Calculated properties

splitting of chemisorbed SiClI2 into adsorbed SiClI and an iodine adatom on Si-terminated TaSi2(10-12) by rev-vdW-DF2 → TS Si···I distance (bond cleavage) 3.27 Å, ν_imag of the transition state (magnitude, slab frozen) 52 cm-1, q_ads(TS), net Bader charge -0.53 e, zero-point vibrational energy correction to the forward reaction barrier -0.01 eV
SiI2CH3* → SiICH3* + I* on the Si-terminated (10-11) surface of hexagonal MoSi2 by rev-vdW-DF2 (remark: the surface itself rearranges) → TS Si···I distance (bond cleavage) 3.06 Å, ν_imag of the transition state (magnitude, slab frozen) 120 cm-1, q_ads(TS), net Bader charge -0.31 e, zero-point vibrational energy correction to the forward reaction barrier -0.02 eV
SiH3I(ads) → SiH3(ads) + I(ads) on NiSi(111) with mixed Ni/Si termination by rev-vdW-DF2 (remark: the saddle is mainly another motion than the bond's breaking) → TS Si···I distance (bond cleavage) 2.50 Å, ν_imag of the transition state (magnitude, slab frozen) 68 cm-1, q_ads(TS), net Bader charge 0.01 e, zero-point vibrational energy correction to the forward reaction barrier -0.02 eV
the reaction SiH2I* → SiH2* + I* on Si-terminated C49-TiSi2(021) (axes a < c < b) by rev-vdW-DF2 → TS Si···I distance (bond cleavage) 3.10 Å, ν_imag of the transition state (magnitude, slab frozen) 123 cm-1, q_ads(TS), net Bader charge -0.71 e, zero-point vibrational energy correction to the forward reaction barrier -0.05 eV